self-diffusion along the Σ9 (114) symmetric [11̄0] tilt boundary of an fcc Cu bicrystal by PBEsol (remark: the same calculation in r2SCAN missed its lab check) -> sum of migration energy along [11̄0] and any defect formation energy 1.26 eV, sum of migration energy along [221̄] and any defect formation energy 1.58 eV, activation energy in the easiest direction minus the bulk value -0.81 eV
Ni diffusion along the Σ9 (221)[1-10] symmetric tilt grain boundary in fcc Ag by r2SCAN (remark: this method missed its lab check) -> sum of migration energy along [11̄0] and any defect formation energy 0.71 eV, sum of migration energy along [114̄] and any defect formation energy 1.11 eV
self-diffusion along a symmetrical (112̄4)[11̄00] tilt grain boundary in hexagonal close-packed ruthenium by PBEsol (remark: the same calculation in r2SCAN missed its lab check) -> sum of migration energy along [11̄00] and any defect formation energy 3.36 eV, sum of migration energy along [224̄3̄] and any defect formation energy 2.84 eV, activation energy in the easiest direction minus the bulk value -2.72 eV
W self-diffusion along the Σ11 (113)[1-10] symmetric tilt grain boundary in bcc W by r2SCAN (remark: this method missed its lab check) -> sum of migration energy along [11̄0] and any defect formation energy 2.64 eV, sum of migration energy along [332̄] and any defect formation energy 3.13 eV, activation energy in the easiest direction minus the bulk value -2.85 eV
Al self-diffusion along the Σ11 (113)[1-10] symmetric tilt grain boundary in fcc Al by PBEsol (remark: the same calculation in r2SCAN missed its lab check) -> sum of migration energy along [11̄0] and any defect formation energy 0.88 eV, sum of migration energy along [332̄] and any defect formation energy 1.25 eV
Mo self-diffusion in bulk Mo by PBEsol (remark: the same calculation in r2SCAN missed its lab check) -> sum of migration energy and any defect formation energy 4.22 eV